First-principles data

cubic Hf6Zn6N (Fd-3m); r²SCAN; electronic density of states at the Fermi level N(EF) 0.80 per eV per atom
tetragonal Y4Ni3Ru (P4/mmm); r²SCAN; calculated bandgap energy 0.00 eV
PdAuTe4 (P2/m); r2SCAN+rVV10; orbital-resolved DOS at EF for Pd 4d (eV⁻¹ per Pd atom) 0.46; orbital-resolved DOS at EF for Au 5d (eV⁻¹ per Au atom) 0.15; orbital-resolved DOS at EF for Te 5s (eV⁻¹ per Te atom) 0.030; orbital-resolved DOS at EF for Te 5p (eV⁻¹ per Te atom) 0.50
rhombohedral ScMg2Au2Zn2 (R-3m); r²SCAN; ħω_p 4.59 eV; root mean square (RMS) electron velocity on the Fermi surface 6.06 ×10⁵ m/s; interconnect figure of merit ρλ 15.0 ×10⁻¹⁶ Ω m²; ħω_p,min 2.75 eV; largest principal value of ωp 5.27 eV; ρ × λ (best axis) 11.5 ×10⁻¹⁶ Ω m²
MgZnSeS (P3m1); r²SCAN; m*_DOS (electrons) 0.21 m0; conduction band effective density of states Nc at 300 K 2.4e+18 per cm³; gap to the next-higher conduction band 2.26 eV; effective mass of holes 1.5 m0; mdh* 2.8 m0; NV (300 K) 1.2e+20 per cm³
rhombohedral La2NiIr3 (R-3m); r²SCAN; N(EF) with SOC 0.60 per eV per atom; cohesive energy Ec including the spin-orbit interaction 5.92 eV atom⁻¹
rhombohedral SrSnS3 (R-3); r2SCAN+rVV10; bulk elastic modulus 59 GPa
monoclinic Ca2SiS8O28 (P2_1/c); HSE; calculated smallest direct gap 7.29 eV; calculated band gap with SOC 7.29 eV
orthorhombic Mg3Pd3In2 (Immm); r²SCAN; ε2 at 3 eV excluding the intraband (Drude) term 6.8; ε2 at 5 eV excluding the intraband (Drude) term 4.1
cubic W2Ni21B6 (Fm-3m); r²SCAN; ħω_p 2.19 eV; root mean square (RMS) electron velocity on the Fermi surface 1.87 ×10⁵ m/s; interconnect figure of merit ρλ 21.0 ×10⁻¹⁶ Ω m²
triclinic Zn3Mn2Ta4O16 (P1); r2SCAN+U; NV (300 K) 5e+20 per cm³; energy offset ΔE to the next same-spin valence band 0.33 eV; ΔE to VB top of opposite spin 0.06 eV
rhombohedral K7SrGd2B15O30 (R32); r2SCAN + SOC; spin magnetisation 0.21 T